Calculated properties

With DD-RSH-CAM, we obtain for Sr vacancy in Sr2LaGaO5 (Fmmm) (site 8f at 0.25 0.25 0.25) a (1-/0) charge transition level above the VBM of 1.20 eV, a (1-/0) charge transition level below the CBM of 5.10 eV, a (2-/1-) charge transition level above the VBM of 1.96 eV and a (2-/1-) charge transition level below the CBM of 4.34 eV.
With HSE06 hybrid DFT, we obtain for a Cd atom occupying an Ag lattice site in CoAgO2 (P63/mmc) (Wyckoff position 2a (0, 0, 0)) (remark: further charges may be stable) a (0/1+) charge transition level above the VBM of 1.96 eV and a (0/1+) charge transition level below the CBM of 0.80 eV.
With HSE06 hybrid DFT, we obtain for an O-site vacancy adjacent to an Y atom occupying an Al lattice site in sapphire (Al2O3) a (1+/2+) charge transition level above the VBM of 3.35 eV, a (1+/2+) charge transition level below the CBM of 4.75 eV, a (0/1+) charge transition level above the VBM of 4.29 eV, a (0/1+) charge transition level below the CBM of 3.81 eV, a (1-/0) charge transition level above the VBM of 6.92 eV and a (1-/0) charge transition level below the CBM of 1.18 eV.
With r²SCAN+rVV10 with HSE06 band edges, we obtain for a Sc-site vacancy in Sc2TeS2 (Immm) (remark: further charges may be stable) a (2-/1+) charge transition level above the VBM of 0.38 eV, a (2-/1+) charge transition level below the CBM of 1.14 eV, a (3-/2-) charge transition level above the VBM of 0.44 eV and a (3-/2-) charge transition level below the CBM of 1.08 eV.